First-principles data

Al6Cu6Lu [Immm] was studied in PBE, where its longest Cu bond length in the first coordination shell equals 2.724 Å. Within PBEsol, Sn3CuAu2 [C2/m] (-1% strain applied along the [010] axis) is found to have a longest Cu bond length in the first coordination shell of 2.741 Å and a mean strain normal to the load axis of 0.422 %. Within PBEsol, ScBa2Cu3O7 [Pmmm] is found to have a longest Cu bond length in the first coordination shell of 1.932 Å. Within PBEsol, Cu3Mn2 [C2/m] (biaxially strained by +3% in the (001) plane) is found to have a longest Cu bond length in the first coordination shell of 2.757 Å and a relative change in the (001) interplanar spacing of -3.556 %. AlCuF4 [Cmmm] (under an applied pressure of 2 GPa) was studied in PBE+D3(BJ), where its longest Cu bond length in the first coordination shell equals 2.171 Å and its volume change equals -4.041 %. Within PBEsol, CuCoNb [Imma] is found to have a longest Cu bond length in the first coordination shell of 2.384 Å. Within PBE, CuCaOS [Pmmm] (under an applied pressure of 4.5 GPa) is found to have a longest Cu bond length in the first coordination shell of 2.186 Å and a volume change of -5.784 %. CuAuHf4 [C2/m] (biaxially strained by -3% in the (001) plane) was studied in PBE, where its longest Cu bond length in the first coordination shell equals 3.312 Å and its relative change in the (001) interplanar spacing equals 2.946 %. Within PBEsol, Cu3PS4 [Pmn21] is found to have a longest Cu bond length in the first coordination shell of 2.293 Å. Cu4Na2S3 [C2/m] (biaxially strained by +1.2% in the (010) plane) was studied in r2SCAN, where its longest Cu bond length in the first coordination shell equals 2.784 Å and its relative change in the (010) interplanar spacing equals -0.700 %. AlCuMn2 [Pmmm] was studied in PBEsol, where its longest Cu bond length in the first coordination shell equals 2.679 Å. Within PBEsol, Cu2CoSnS4 (copper cobalt tin sulfide) [Fmm2] (biaxially strained by +2% in the (001) plane) is found to have a longest Cu bond length in the first coordination shell of 2.276 Å and a relative change in the (001) interplanar spacing of -2.719 %. Sn2Ni2Cu3Ag [Amm2] (under an applied pressure of 16 GPa) was studied in PBE, where its longest Cu bond length in the first coordination shell equals 2.806 Å and its volume change equals -9.860 %. Cu3Sn [Pmmn] (+1.6% biaxial strain in the (001) plane) was studied in PBE, where its longest Cu bond length in the first coordination shell equals 2.931 Å and its relative change in the (001) interplanar spacing equals -2.398 %. Within PBEsol, CoCu3 [Pmmm] (+1% biaxial strain in the (001) plane) is found to have a longest Cu bond length in the first coordination shell of 2.538 Å and a relative change in the (001) interplanar spacing of -0.741 %. CuGaI4 [P2/m] (at 3 GPa) was studied in r2SCAN+D3(BJ), where its longest Cu bond length in the first coordination shell equals 2.768 Å and its volume change equals -9.534 %.